DFT results

formula  case  functional  remark  lg θeq for molecular adsorption at 250 °C, with no reactions considered
α-cristobalite SiO2(101) with a surface OCH3 density of 4.9 nm⁻²  aniline adsorbed, in-plane cell area 1.63 nm², pressure of the gas 10 Pa  transition-state theory on r2SCAN+rVV10  not checked against measurements  -7.5